- SiF3 adsorbed on α-cristobalite SiO2(101) with 4.9 single silanols per nm², coverage 0.61 per nm², reacted: its Si on 1 O, H came loose from the slab, and in the surface 2 O-H bonds opened and 1 O-H bond formed: rev-vdW-DF2//r2SCAN+rVV10 (remark: the same calculation in r2SCAN+rVV10 missed its lab check; other products may be lower) reactive adsorption energy from the gas (negative if exothermic) -0.73 eV
- RuO4 adsorbed on bare Ru(0001), coverage 0.99 per nm², reacted: split into RuO2 (on Ru) and 2 × O (on Ru), 2 Ru-O bonds opened: vdW-DF2 (remark: the same calculation in r2SCAN+rVV10 missed its lab check; other products may be lower) reactive adsorption energy from the gas (negative if exothermic) -5.28 eV
- ethanethiol adsorbed on clean AlN(10-10), coverage 1.08 per nm², reacted: split into C2H5S (on Al) and H (on N), 1 S-H bond opened: ωB97M-V//r2SCAN+rVV10 (remark: not checked against measurements; other products may be lower) reactive adsorption energy from the gas (negative if exothermic) -3.10 eV
- SiMe3Cl adsorbed on bare NiSi(010), in the setting Pnma, whose b is the shortest axis, coverage 0.89 per nm², reacted: split into SiC3H9 (on Si) and Cl (on Si), 1 Si-Cl bond opened: r2SCAN+rVV10 (remark: not checked against measurements; the thin slab distorts; the surface is metastable, as it has a lower form; other products may be lower) reactive adsorption energy from the gas (negative if exothermic) -1.73 eV
- CH2 adsorbed on Si(100)-(2×1), with one OH and one H on each dimer, and every OH on the same side of the row, coverage 0.85 per nm², reacted: its C on 2 Si, inserted into a surface bond, and in the surface 1 Si-Si bond opened: r2SCAN+rVV10 (remark: not checked against measurements; other products may be lower) reactive adsorption energy from the gas (negative if exothermic) -4.87 eV
- O2 adsorbate on dimerized Si0.5Ge0.5(100), 2×1 reconstruction, every dimer atom carrying exactly one H, coverage 0.82 per nm², reacted: 2 of its O on 1 Si, inserted into a surface bond, and in the surface 1 Si-Si bond opened: HSE06-D3//r2SCAN+rVV10 (remark: not checked against measurements; one random arrangement of the alloy; other products may be lower) reactive adsorption energy from the gas (negative if exothermic) -1.84 eV
- Si(OEt)4 adsorbed on bare amorphous InGaZnO4, coverage 0.86 per nm², reacted: split into SiC6H15O3 (on O and Zn) and C2H5O (on Zn), 1 Si-O bond opened: HSE06-D3//r2SCAN+rVV10 (remark: not checked against measurements; one small patch, and a learned potential made the glass; other products may be lower) reactive adsorption energy from the gas (negative if exothermic) -3.16 eV
- Hf(NEtMe)4 adsorbed on hydroxylated monoclinic ZrO2(-111), with 4.5 bridging OH per nm², coverage 0.75 per nm², reacted: HfC12H33N4 (with H from the surface, on O and Zr): rev-vdW-DF2//r2SCAN+rVV10 (remark: not checked against measurements; other products may be lower) reactive adsorption energy from the gas (negative if exothermic) -2.04 eV
- AlMe3 adsorbed on bare TiN(111), ending in Ti, coverage 1.08 per nm², reacted: split into AlC2H5 (on Ti), CH3 (on Ti) and H (on Ti), 1 Al-C and 1 C-H bonds opened: vdW-DF2 (remark: the same calculation in r2SCAN+rVV10 missed its lab check; counts from the monomer, though the vapour can be largely dimers; other products may be lower) reactive adsorption energy from the gas (negative if exothermic) -4.29 eV
- GaMe3 adsorbed on bare Ni(111), coverage 1.20 per nm², reacted: split into GaCH3 (on Ni) and 2 × CH3 (on Ni), 2 Ga-C bonds opened: r2SCAN+rVV10 (remark: this method missed its lab check) reactive adsorption energy from the gas (negative if exothermic) -2.73 eV
- HI bound to hydroxylated monoclinic HfO2(-111), areal OH densities: terminal 2.3/nm², bridging 2.3/nm², coverage 0.76 per nm², reacted: split into I (on Hf) and H (on O), 1 I-H bond opened: HSE06-D3//r2SCAN+rVV10 (remark: not checked against measurements; other products may be lower) reactive adsorption energy from the gas (negative if exothermic) -1.84 eV
- ZnMe2 adsorbed on bare bixbyite In2O3(111), coverage 0.56 per nm², reacted: split into ZnCH3 (on O) and CH3 (on O), 1 Zn-C bond opened: RPBE-D3//r2SCAN+rVV10 (remark: not checked against measurements; electrons probably enter the slab's conduction band, so it's sensitive to the cell and method; other products may be lower) reactive adsorption energy from the gas (negative if exothermic) -1.86 eV
- Fe(CO)5 adsorbed on bare Cu(111), coverage 1.14 per nm², reacted: split into FeC4O4 (on Cu) and CO (on Cu), 1 Fe-C bond opened: r2SCAN+rVV10 (remark: this method missed its lab check; other products may be lower) reactive adsorption energy from the gas (negative if exothermic) -1.85 eV
- H2O2 on an initially clean (110) surface of RuAl, coverage 1.00 per nm², reacted: split into 2 × OH (on Al and Ru), 1 O-O bond opened: r2SCAN+rVV10 (remark: this method missed its lab check; other products may be lower) reactive adsorption energy from the gas (negative if exothermic) -5.42 eV
- CF(ads) on bare α-phase Al2O3(0001), coverage 0.73 per nm², reacted: split into C (on Al and O) and F (on Al), 1 C-F bond opened: rev-vdW-DF2//r2SCAN+rVV10 (remark: not checked against measurements; other products may be lower) reactive adsorption energy from the gas (negative if exothermic) -2.74 eV
- Ta(NtBu)(NEt2)3 adsorbed on hydroxylated anatase TiO2(001), with 4.7 terminal OH per nm², coverage 0.39 per nm², reacted: TaC16H40N4 (with H from the surface, unbound): r2SCAN+rVV10 (remark: not checked against measurements; the real surface's reconstruction is left out; other products may be lower) reactive adsorption energy from the gas (negative if exothermic) -2.04 eV